{"compound": "L12 Pt3Fe", "method": "PBEsol", "remark": "not the ground state", "magnetic moment [μB/atom]": 1.0, "experiment": "Pt3Fe (disordered fcc, Fm-3m): saturation moment per atom 1 μB (disordered by cold working, low temperature)"}
{"compound": "monoclinic Co6 Pd1", "space_group": "C2/m", "method": "vdW-DF-C09", "magnetic moment [μB/atom]": 1.5}
{"compound": "cubic Al1 Co1 Ni1", "space_group": "F-43m", "system": "(110) surface plane, t_film = 9.7 Å", "method": "revPBE", "magnetic moment [μB/atom]": 0.5}
{"compound": "hexagonal Mn3 Sn1", "space_group": "P63/mmc", "method": "LDA", "magnetic moment [μB/atom]": 1.5}